According to HSE06, a neutral Ir-on-Ga antisite (site 1 of 2) in Ir4Ga3Al (P4/mmm) (32-atom cell, from the pure elements) (remark: doubtful: it includes the strain energy of another functional's geometry) has a defect formation energy of 2.11 eV.

According to PBEsol, the point defect N_O (site 1 of 3) in high-pressure δ-vanadium pentoxide (dopant: N, 10%) has a total magnetic moment per cell of 1 Bohr magnetons and a maximum spin magnetic moment on a single atom of 0.582 Bohr magnetons.

At the r2SCAN+D3(BJ)-ATM+SOC level, the (100) surface of Zr2Rh2In (P4/mbm) (3.7 Å film) shows a workfunction of 3.64 eV.

According to r2SCAN, Ru2RhAl3 (P4/mmm) has a V/N of 13.2 Å³/atom.